Calculated properties

## amorphous InGaZnO_x (In/Ga/Zn molar ratio 1/1/2), Zn atom (bonded to 4 O; to 5 O without the defect; 3.49 Å from the defect) at interstitial H (charge +1; as a hydroxyl; nearest metals Zn at 2.2 Å, Zn at 2.5 Å, Zn at 2.5 Å, In at 2.7 Å and Zn at 3.1 Å)
DFT (r2SCAN) results
remark: such values missed their lab check; a learned potential made the glass
zinc-67 quadrupolar coupling C_Q: -24.1 MHz
quadrupole asymmetry parameter η: 0.79

## diamond-cubic Ge, Rh_{Ge}, at the measured lattice, charge -1, atom: Ge with 1 Rh at 2.36 Å and 3 Ge at 2.40 to 2.47 Å, 2.4 Å from the defect
r2SCAN ΔSCF results
remark: such values missed their lab check; one k-point can split like atoms by about 0.3 eV
ΔEB(Ge 2p) relative to the perfect crystal: -0.86 eV
Ge 2p BE shift due to initial-state effects, relative to the perfect lattice: -0.79 eV
final-state contribution to the Ge 2p core-level shift relative to the perfect crystal: -0.07 eV

## bare MgO (100) substrate, Si atom (bonded to 3 H and N, and to O of the surface) of intact adsorbed trisilylamine, coverage 0.71 × 10¹⁴ cm⁻²
PBEsol ΔSCF on r2SCAN+rVV10 geometries results
remark: not checked against measurements; at best metastable, as a reacted form is lower
Si 2p3/2 core-level shift with respect to gaseous SiH3(NSi2H6) (its Si bound to 3 H and N): -1.64 eV

## bare Co(0001), surface Co atom (bonded to 9 Co, and to C of the adsorbate; 0.2 Å above the adsorbate-free surface's top heavy atom; one of 2 alike) beside intact adsorbed Mo(CO)6, coverage 1.19 per nm²
r2SCAN on r2SCAN+rVV10 geometries results
remark: at best metastable, as a reacted form is lower
net Bader charge of the cobalt atom in the ground state: 0.09 e
Bader charge on Co in the core-hole state, including the charge of the hole: -0.01 e
ground-state μ_spin(Co): 1.53 Bohr magnetons
local spin moment of Co in the presence of the core hole: 0.29 Bohr magnetons
highest minus lowest initial-state Co 2p3/2 core-level shift (CLS) among like atoms: 0.05 eV

## O10 P3 Pb2 (space group Cm, No. 8), relaxed using the r2SCAN functional, c the shortest axis and b the longest
r2SCAN + Boltzmann transport with a constant mean free path results
remark: this method missed its lab check; so anisotropic that a polycrystal's value can lie far from the mean
apparent carrier concentration from the magnitude of the mean Hall coefficient at 295 K: 1.22 ×10²² cm⁻³
carrier Hall mobility normalised to a mean free path of 1 nm at 295 K: 1.18 cm2/V·s

## single Pd atom on freestanding 1T-HfSe2 monolayer with two Se vacancies at nearest sites on opposite faces, adsorption site, 46-atom periodic sheet
HSE06+rVV10 on r2SCAN+rVV10 geometries results
highest occupied level relative to vacuum on the atom side: -4.91 eV
LUMO energy relative to the vacuum level on the atom's side: -4.62 eV

## titanium adatom on a free-standing trigonal-prismatic (2H) MoSe2 monolayer
hybrid DFT (HSE06) results
remark: such values missed their lab check
(2+/+) defect level above the top of the valence band: 0.31 eV
(2+/+) defect level below the bottom of the conduction band: 1.67 eV
ε(+2/+1) vs. vacuum: -5.41 eV
(+/0) defect level above the top of the valence band: 0.48 eV
(+/0) defect level below the bottom of the conduction band: 1.50 eV
ε(+1/0) vs. vacuum: -5.24 eV

## SiH3Cl(a) → SiH3(a) + Cl(a) on the Si-terminated (110) face of Mo3Si
rev-vdW-DF2 results
length of the breaking Si-Cl bond in the transition state: 2.63 Å
imaginary frequency of the transition state (magnitude, rigid slab): 83 cm^-1
net QTAIM charge on the adsorbate in the transition state: -0.76 e
ZPE correction to Ea,fwd: -0.03 eV

## PtAl2 (space group Fm-3m), Al vacancy
r2SCAN + dilute-defect thermodynamics results
remark: not checked against measurements
effective defect formation energy in the stoichiometric compound at low temperature: 2.05 eV

## reaction Cu(P(CH3)3)(acac)* + H* → Cu(P(CH3)3)* + Hacac* on Al-terminated θ-CuAl2(001), Hacac: acetylacetone (enol), acac: acetylacetonate
optB88-vdW//rev-vdW-DF2 results
remark: the same calculation in rev-vdW-DF2 missed its lab check; a bond is so stretched that an adsorbate may be little more than its pieces; the barrier may be far too high, as the path may not begin at the reactant's lowest pose; probably too high; only an estimate, as no saddle converged
barrier height from the separately adsorbed reactants: 1.98 eV

## Σ29(423)[11-2] symmetric tilt GB in fcc Al
DFT (PBEsol) results
remark: not checked against measurements
work of separation into two free surfaces: 1.66 J m⁻²

## reaction ReOF5(g) → ReF5(g) + O(g)
ωB97M-V//ωB97X-D3(BJ) results
remark: not checked against measurements
BDE at 0 K: 4.58 eV